DFT results

- a-HfO$_2$ with an OH site density of 6.7 sites/nm², reaction O-H* + SiMe2(NMe2)2 → O-SiMe2(NMe2)* + HNMe2 (SiMe2(NMe2)2 = bis(dimethylamino)dimethylsilane), 1.19 nm² cell, gas at 10 Pa: transition-state theory on r2SCAN+rVV10 (remark: this method missed its lab check on sticking probabilities; one patch of a glass that a learned potential made) activation energy for reaction out of the adsorbed state from the Arrhenius equation at 250 °C 0.63 eV, log10(A / s⁻¹) for the reaction from the adsorbed state at 250 °C 11.0, common logarithm of the forward reaction rate coefficient (per second, from the adsorbed state) at 250 °C 4.9, log10 k$_r$ (reverse reaction, k$_r$ in s⁻¹) at 250 °C 2.7, lg of the reactive collision probability at the surface at 250 °C -4.4
- Ta (Im$\bar{3}$m), in tension along [110], other stresses relaxed: r2SCAN (remark: past the first instability in r2SCAN) transverse strain ε_[001] under an applied tensile strain of 10% -5.9 %, transverse strain ε_[001] under an applied tensile strain of 12.5% -6.9 %, transverse strain ε_[001] under an applied tensile strain of 15% -7.1 %, transverse strain ε_[001] under an applied tensile strain of 17.5% -7.3 %, transverse strain ε_[001] under an applied tensile strain of 20% -6.7 %, transverse strain ε_[001] under an applied tensile strain of 22.5% -7.0 %